Computed values

We ran r²SCAN on vacancy-mediated Se diffusion on the C sublattice in diamond (carbon) (path: the lowest for long-range travel, charge 0) (remark: depends on the cell's size; a rival form or path lies close; this method missed its lab check) and found that its E$_m$(ΔV/V$_0$ = -1.5%, hydrostatic strain) is 8.979 eV, its E$_m$(ΔV/V$_0$ = +1.5%, hydrostatic strain) is 8.587 eV, its activation energy for migration in the most favorable orientation, (001) biaxial strain of -2% is 8.639 eV, its activation energy for migration in the most favorable orientation, (001) biaxial strain of +2% is 7.836 eV, its E$_m$ under [110] uniaxial stress at -1% strain (most favourable orientation) is 8.690 eV and its E$_m$ under [110] uniaxial stress at +1% strain (most favourable orientation) is 8.635 eV.
When O vacancy in amorphous In–Hf–O with a cation ratio In:Hf of 5:1 (average over sites, Fermi energy at the conduction band bottom, with respect to ½O$_2$) is calculated with HSE06 (remark: a learned potential made the glass; not checked against measurements), the E^f (q = +2) is 2.59 eV.
We ran HSE06 on an interfacial Ge dangling bond (Si₂Ge back-bonds) at SiO$_2$ on unstrained Si$_{0.5}$Ge$_{0.5}$(001) (0.9 Å into the Si0.5Ge0.5 from interface 1, total charge 0, reaction: Ge-H + H′2 → Ge-H′ + HH′) (remark: one path at one site in one model; this method missed its lab check) and found that its energy difference between final and initial states, E$_f$ − E$_i$ is 0.00 eV.
When copper interstitial near the heterointerface of an amorphous Al$_2$O$_3$ film on amorphous InGaZn$_4$O$_7$ (1.8 Å deep in the amorphous Al$_2$O$_3$ measured from interface #1, number of O bonds 4 for charge +3 e and 4 for charge +1 e) is calculated with r²SCAN (remark: one site in one model; not converged with the cell's size; the same calculation in HSE06 missed its lab check), the effective U for charge state +2 is 1.63 eV.
When a surface Mo atom (bonded to 10 Mo, and to N of the adsorbate; 0.1 Å above the adsorbate-free surface's top heavy atom) beside intact adsorbed (3-aminopropyl)triethoxysilane on adsorbate-free Mo (110) facet (0.65 nm⁻² coverage) is calculated with r²SCAN on r²SCAN+rVV10 geometries, the initial-state Bader charge of Mo (no core hole) is 0.20 e and the Bader atomic charge q(Mo) in the core-hole final state, hole charge counted is -0.24 e.
When a Hf atom (bonded to 5 O at 1.89 to 2.19 Å; 2.8 Å into the amorphous HfO2 from the SiO2/HfO2 interface nearest the channel's lower face) in a stack of HfO$_2$/SiO$_2$/Si$_{0.75}$Ge$_{0.25}$(001) (channel strained to Si) is calculated with HSE06 (remark: one small model of the interface; the alloy is an ordered stand-in), the IAO-derived net atomic charge q(Hf) in the ground state is 1.59 e.
When XeF$_2$ adsorbed on hydroxylated m-HfO$_2$(001), 7.6 bridging OH nm⁻² (adsorbed without dissociation, 0.95/nm²) is calculated with RPBE-D3//r²SCAN+rVV10 (remark: not checked against measurements; at best metastable, as a reacted form is lower in r2SCAN+rVV10), the adsorption energy, negative when adsorption is favourable is -0.52 eV.
When Hf on Al's site next to a vacancy of N in wurtzite AlN [P63mc] (charge 0, spin 1, about Cs symmetry, nucleus: N with 4 Al at 1.90 to 1.93 Å and 1 Hf at 2.90 Å, 2.9 Å from the atom with the most spin) is calculated with PBEsol on HSE06 geometries, the ¹⁴N isotropic hyperfine coupling constant is 9.52 MHz, the ¹⁴N dipolar HFCC A$_{dip}$ (A∥ = A$_{iso}$ + 2A_dip) is 1.01 MHz, the C$_Q$(¹⁴N) is 0.62 MHz and the atomic spin population (Voronoi partitioning) is 0.059 electrons.
We ran PBEsol on r²SCAN geometries on Cd diffusion via vacancies in Mo$_3$Si (trimolybdenum silicide) [Pm$\bar{3}$n] (substitutional on the Mo site, paired with V_Mo) (remark: not checked against measurements) and found that its solute–vacancy binding energy (positive = attractive) is 1.65 eV.
We ran ωB97M-V//r²SCAN+rVV10 on the reaction Zn* + 2 F* + 2 CF3COOH(g) → Zn vacancy + Zn(CF3COO)2(g) + 2 HF(g) at a top Zn atom (originally bonded to 5 F) on (110) ZnF$_2$ surface (in-plane supercell area: 1.65 nm2) (remark: r2SCAN+rVV10 missed its lab check on which materials etch) and found that its total reaction energy per atom removed is 3.38 eV.
When an In atom (bonded to 5 O; 2.76 Å from the defect) at an O vacancy holding one H (charge +1; as H on metal; the missing O was bonded to 3 In and 1 Zn; nearest metals Zn at 2.0 Å, In at 2.3 Å, In at 2.4 Å, In at 2.8 Å and In at 2.8 Å) in amorphous InGaZnO_x (In/Ga/Zn molar ratio 5/1/6) is calculated with LAK on r²SCAN geometries (remark: such values missed their lab check, which had only other elements; a learned potential made the glass; the sign means little, as η is near 1), the ¹¹⁵In NMR quadrupolar coupling parameter C_Q is -151 MHz.
We ran LAK on r²SCAN geometries on a Ga atom (bonded to 5 O; 2.83 Å from the defect) at an O vacancy (charge 0; the missing O was bonded to 1 In and 2 Ga; nearest metals Ga at 1.2 Å, In at 2.2 Å, Ga at 2.6 Å, Ga at 2.8 Å and Ga at 3.5 Å) in amorphous oxide of In and Ga in the atomic ratio 1:2 (remark: such values missed their lab check; a learned potential made the glass; the sign means little, as η is near 1) and found that its nuclear quadrupole coupling constant C_Q of ⁷¹Ga is -12.4 MHz.
We ran harmonic transition-state theory on rev-vdW-DF2 on the elementary step MoF$_2$(ads) + H(ads) → MoF(ads) + HF(ads) on the Si-terminated (110) surface of Mo$_5$Si$_3$ (remark: this method missed its lab check on barriers; the saddle is only one stage's, and another may be higher; DFT didn't follow the whole path) and found that its log10 of the forward rate constant in s⁻¹ at 200 °C, per site at unit coverages is 1.3, its log10 of the forward rate constant in s⁻¹ at 300 °C, per site at unit coverages is 3.4, its log10 of the forward rate constant in s⁻¹ at 400 °C, per site at unit coverages is 4.9 and its base-10 logarithm of the per-site reverse rate constant in s⁻¹ at 300 °C and unit coverages is 10.9.
When molybdenum grain boundary diffusion in fcc rhodium at the Σ9 (221)[1$\bar{1}$0] symmetric tilt GB is calculated with GGA-PBEsol (remark: the same calculation in r2SCAN missed its lab check), the activation energy for diffusion along [1$\bar{1}$0] (including any defect formation energy) is 2.66 eV, the activation energy for diffusion along [11$\bar{4}$] (including any defect formation energy) is 2.71 eV, the activation energy difference relative to bulk diffusion, along the easiest direction is -1.57 eV and the lowest grain-boundary diffusion activation energy relative to bulk, including the segregation energy is -1.74 eV.
When the aqueous cleavage of the Ge-H bond of Ge(SiH3)3-H (a cluster model of SiGe) by OH⁻ with N(CH3)4⁺ (3 further explicit waters, etchant at 1 mol/L, its parts already together, an alternative to the lowest path found, associative path) is calculated with r²SCAN-D4/SMD//B3LYP-D4 (remark: this method missed its lab check; rough, as a constrained structure stands in for a saddle; ωB97M-V's barriers for Ge and SiGe are far above those from measured etch rates), the ΔG‡ at 25 °C (maximum rise in G from the reactants or any prior minimum) is 126.7 kJ/mol.
We ran r²SCAN on the B$_{\mathrm{Ge}}$–O$_{\mathrm{i}}$ complex in zincblende SiGe [F$\bar{4}$3m] (an ordered alloy, charge -1, Cs symmetry, local vibrational mode: the 9th highest of 11, in a phonon gap) and found that its fraction of the mode's kinetic energy localized on the defect's O atom is 0.02.
When Al on Ga's site next to F on N's site in wurtzite GaN [P63mc] (charge +1, spin 1/2, about Cs symmetry, nucleus: Ga with 3 N at 1.94 Å, with the most spin) is calculated with HSE06 (remark: this charge is never the stable one; the isotropic part lacks core polarization), the gallium-69 hyperfine parameter along the principal axis of weakest coupling is 1419 MHz, the middle principal value of A(⁶⁹Ga) by magnitude is 1420 MHz and the gallium-69 hyperfine parameter along the principal axis of strongest coupling is 1658 MHz.
We ran r²SCAN on r²SCAN+rVV10 geometries on a Hf atom (bonded to 4 N, and to O of the surface) of intact adsorbed Hf(NMe2)4 on bare bixbyite In2O3(111) (coverage 0.56 per nm²) and found that its initial-state Bader charge of Hf (no core hole) is 2.39 e, its Bader atomic charge q(Hf) in the core-hole final state, hole charge counted is 2.38 e and its ΔN$_{Bader}$ of the adsorbate (core-hole state minus ground state, overestimates charge transfer) is 0.24.
When the aqueous cleavage of the B-O bond of B(OH)2-OSi(OH)3 (a cluster model of borosilicate glass) by OH⁻ (no further explicit waters, etchant at 1 mol/L, associative path) is calculated with DLPNO-CCSD(T)/CBS//B3LYP-D4 plus ωB97M-V/SMD solvation (remark: this method missed its lab check; with so few waters the barrier may be far off), the ΔG‡ at 25 °C (maximum rise in G from the reactants or any prior minimum) is 55.4 kJ/mol and the log10 of the per-bond transition state theory rate in s⁻¹ at 25 °C in 1 M etchant is 3.1.
When the aqueous reaction HF + H16GeO2Si9 (SMILES O[Si]1(O)[SiH]2[SiH2][SiH]3[SiH2][SiH]([SiH2]2)[SiH2][GeH]1[SiH2]3) → H17FGeO2Si9 (SMILES O[Si](O)(F)[SiH]1[SiH2][SiH]2[SiH2][GeH2][SiH2][SiH]([SiH2]2)[SiH2]1) (un-ionized molecules at 1 M in pure water, without explicit solvation) is calculated with ωB97M-V/SMD//B3LYP-D4 (remark: checked against only a few measurements; the continuum hydrates HF too weakly), the change in Gibbs energy on reaction at 25 °C is -96.2 kJ/mol and the ΔE$_{elec}$ of reaction is -129.9 kJ/mol.
When the Ag$_{\mathrm{Zn}}$–N$_{\mathrm{O}}$ complex in ZnO (zinc oxide) (charge +1, spin 1/2, about Cs symmetry, nucleus: O with 4 Zn at 1.95 to 1.99 Å, 4.78 Å from the atom with the most spin, mean of 2 alike) is calculated with HSE06 (remark: this charge is never the stable one; the ground state is unsure), the ¹⁷O hyperfine coupling (A$_{xx}$ + A$_{yy}$ + A$_{zz}$)/3 is 7.51 MHz, the uniaxial hyperfine constant b of the oxygen-17 nucleus (A∥ = a + 2b) is 2.45 MHz, the oxygen-17 quadrupole coupling constant (QCC) is -0.90 MHz, the electric field gradient asymmetry parameter is 0.26, the atomic spin population (Voronoi partitioning) is -0.016 electrons and the integrated s spin density inside the atomic PAW sphere is -0.001 electrons.
We ran ωB97M-V//ωB97X-D3(BJ) on the gas-phase oxidative addition Pt(CH2CHCH2)2 + H2O → PtH(CH2CHCH2)2(OH) and found that its Eckart transmission coefficient for the highest-energy transition state at 100 °C is 2.1, its Eckart transmission coefficient for the highest-energy transition state at 200 °C is 1.6, its Eckart transmission coefficient for the highest-energy transition state at 300 °C is 1.4 and its Eckart transmission coefficient for the highest-energy transition state at 400 °C is 1.2.
We ran HSE06-D3(BJ)//r²SCAN+rVV10 on the reaction CCl4(g) → CCl3* + Cl* (dissociative adsorption) at the two atoms of one dimer (bare As and bare As) on clean (001) surface of GaAs in the c(4×4)β structure (dimer at the centre of its block, simulation cell of 1.28 nm²) (remark: not checked against measurements) and found that its binding energy before reaction (negative if bound) is -0.55 eV and its product energy referenced to the separated reactants is -0.25 eV.
We ran GGA-PBEsol on wurtzite AlN co-doped with Ga (16.7% of cation sites) and La (16.7% of cation sites) (0 GPa, one Al$_{32}$Ga$_8$La$_8$N$_{48}$ quasirandom supercell, spatially uniform +P to −P switching through P6_3/mmc) (remark: not checked against measurements) and found that its ferroelectric switching barrier is 293.9 meV per formula unit, its energy of the switched state relative to the initial state, with the dopant sites unchanged is 5.0 meV per formula unit and its switched charge density along c divided by two (P$_s$) is 120.8 μC cm⁻².